r2SCAN+rVV10 predicts that H₂O₂-adsorbed hydroxylated bixbyite Y₂O₃ (111) surface, 3.1 bridging OH groups/nm² (coverage 0.52 per nm², reacted: split into O2H (on Y) and H (on O), 1 O-H bond opened) (remark: not checked against measurements; other products may be lower) has an E_ads for reactive adsorption from the gas phase (negative if exothermic) of -2.25 eV.
HSE06-D3//r2SCAN+rVV10 predicts that SiCl₂/α-Al₂O₃(0001) (clean surface) (coverage 0.73 per nm², reacted: split into Si (on O) and 2 × Cl (on Al), 2 Si-Cl bonds opened) (remark: not checked against measurements) has an E_ads for reactive adsorption from the gas phase (negative if exothermic) of -4.34 eV.
RPBE-D3//r2SCAN+rVV10 predicts that ZnMe2 adsorbed on bare amorphous InGaZnO4 (coverage 0.86 per nm², reacted: split into ZnCH3 (on O) and CH3 (on In), 1 Zn-C bond opened) (remark: not checked against measurements; one small patch, and a learned potential made the glass; other products may be lower) has an E_ads for reactive adsorption from the gas phase (negative if exothermic) of -2.11 eV.
HSE06-D3//r2SCAN+rVV10 gives WF6 adsorbed on α-cristobalite SiO2(101) with 4.9 Si-CH3 per nm² (coverage 0.61 per nm², reacted: split into WCH3F5 (with CH3 from the surface, unbound) and F (on Si), 1 W-F bond opened) (remark: not checked against measurements; other products may be lower) an E_ads for reactive adsorption from the gas phase (negative if exothermic) of -0.42 eV.
rev-vdW-DF2//r2SCAN+rVV10 gives SiH3 adsorbed on bare Si(100), with buckled dimers (p(2×2)) (coverage 0.85 per nm², reacted: split into SiH (on Si) and 2 × H (on Si), 2 Si-H bonds opened) (remark: the same calculation in r2SCAN+rVV10 missed its lab check; other products may be lower) an E_ads for reactive adsorption from the gas phase (negative if exothermic) of -3.36 eV.
vdW-DF2 gives HF adsorbed on bare W(110) (coverage 0.88 per nm², reacted: split into F (on W) and H (on W), 1 F-H bond opened) (remark: the same calculation in r2SCAN+rVV10 missed its lab check; other products may be lower) an E_ads for reactive adsorption from the gas phase (negative if exothermic) of -1.78 eV.
vdW-DF2 predicts that EtSH adsorbed on bare θ-TaN(0001), ending in Ta (coverage 1.12 per nm², reacted: split into C2H5 (on Ta), S (on Ta) and H (on Ta), 1 S-C and 1 S-H bonds opened) (remark: the same calculation in r2SCAN+rVV10 missed its lab check; the surface is metastable, as it has a lower form; other products may be lower) has an E_ads for reactive adsorption from the gas phase (negative if exothermic) of -5.10 eV.
rev-vdW-DF2//r2SCAN+rVV10 gives tBuCOOH adsorbed on hydroxylated monoclinic HfO2(-111), with 2.3 terminal OH and 2.3 bridging OH per nm² (coverage 0.76 per nm², reacted: split into C5H9O2 (on Hf) and H (on O), 1 O-H bond opened) (remark: not checked against measurements; other products may be lower) an E_ads for reactive adsorption from the gas phase (negative if exothermic) of -2.34 eV.
ωB97M-V//r2SCAN+rVV10 gives acetylacetone (enol) adsorbed on fluorinated wurtzite ZnO(10-10), with 11.9 F per nm² (coverage 0.75 per nm², reacted: split into C5H7O2 (on Zn) and H (on O), 1 O-H bond opened) (remark: not checked against measurements; the surface is metastable, as it has a lower form; other products may be lower) an E_ads for reactive adsorption from the gas phase (negative if exothermic) of -1.44 eV.
vdW-DF2 gives MeSH adsorbed on bare Ru(0001) (coverage 0.99 per nm², reacted: split into CH3S (on Ru) and H (on Ru), 1 S-H bond opened) (remark: the same calculation in r2SCAN+rVV10 missed its lab check; other products may be lower) an E_ads for reactive adsorption from the gas phase (negative if exothermic) of -1.92 eV.
RPBE-D3//r2SCAN+rVV10 gives adsorbed HCl on a bare monoclinic ZrO₂ (1̄11) surface (coverage 0.75 per nm², reacted: split into Cl (on Zr) and H (on O), 1 Cl-H bond opened) (remark: not checked against measurements) an E_ads for reactive adsorption from the gas phase (negative if exothermic) of -1.69 eV.
RPBE-D3//r2SCAN+rVV10 predicts that Hf(NEtMe)4 adsorbed on β-Si3N4(0001) with 6.0 OH and 6.0 NH per nm² (coverage 0.67 per nm², reacted: HfC12H33N4 (with H from the surface, on O)) (remark: not checked against measurements; the surface is metastable, as it has a lower form; other products may be lower) has an E_ads for reactive adsorption from the gas phase (negative if exothermic) of -1.83 eV.
RPBE-D3//r2SCAN+rVV10 predicts that CF2 adsorbed on Ge(100)-(2×1), with one Cl on each dimer atom (coverage 0.78 per nm², reacted: its C on 2 Ge, inserted into a surface bond, and in the surface 1 Ge-Ge bond opened) (remark: not checked against measurements; other products may be lower) has an E_ads for reactive adsorption from the gas phase (negative if exothermic) of -1.43 eV.
rev-vdW-DF2//r2SCAN+rVV10 predicts that GaEt3 adsorbed on fluorinated bixbyite In2O3(111), with 10.1 F per nm² (coverage 0.56 per nm², reacted: split into GaC4H10 (on F) and C2H5 (on O), 1 Ga-C bond opened) (remark: not checked against measurements; electrons probably enter the slab's conduction band, so it's sensitive to the cell and method; one of several forms of this termination; other products may be lower) has an E_ads for reactive adsorption from the gas phase (negative if exothermic) of -2.58 eV.
ωB97M-V//r2SCAN+rVV10 gives the ZnCl₂/β-Ga₂O₃(010) adsorption system, bare surface (coverage 0.73 per nm², reacted: split into ZnCl (on Ga and O) and Cl (on Ga), 1 Zn-Cl bond opened) (remark: not checked against measurements; the surface is metastable, as it has a lower form; other products may be lower) an E_ads for reactive adsorption from the gas phase (negative if exothermic) of -3.28 eV.
RPBE-D3//r2SCAN+rVV10 gives AlMe2(OiPr) adsorbed on Si0.5Ge0.5(100), with OH on each dimer's Si and H on its Ge, on alternate sides of the row (coverage 0.82 per nm², reacted: AlC5H14O2 (with OH from the surface, on Si)) (remark: not checked against measurements; one random arrangement of the alloy; counts from the monomer, though the vapour can be largely dimers; other products may be lower) an E_ads for reactive adsorption from the gas phase (negative if exothermic) of -1.22 eV.
vdW-DF2 gives Mo(C₆H₆)₂ on Mo(110) bearing a (2×1) half layer of O at threefold sites (coverage 0.89 per nm², reacted: split into MoC6H6 (on Mo and O) and C6H6 (unbound), 6 Mo-C bonds opened) (remark: not checked against measurements; other products may be lower) an E_ads for reactive adsorption from the gas phase (negative if exothermic) of -2.68 eV.
vdW-DF2 gives ruthenocene on a clean cobalt (0001) surface (coverage 1.19 per nm², reacted: split into RuC10H9 (on Co) and H (on Co), 1 C-H bond opened) (remark: the same calculation in r2SCAN+rVV10 missed its lab check; other products may be lower) an E_ads for reactive adsorption from the gas phase (negative if exothermic) of -0.20 eV.